First-principles data

crystal, case, theory, remark, energy relative to AcBbA BcCaB stacking [meV per unit cell], interlayer spacing between the facing atomic planes [Å]
bilayer of α-In2Se3 (fourfold side down) on α-In2Se3 (fourfold side up) in AcBbA AbBcA stacking, "with +1% biaxial strain applied, stacking notation starts at the bottom, capitals mark anions", rev-vdW-DF2, "not checked against measurements; a layer's own planes slip at some shifts, so it may keep its form only by symmetry; sensitive to the choice of valence shells", 98.25, 3.814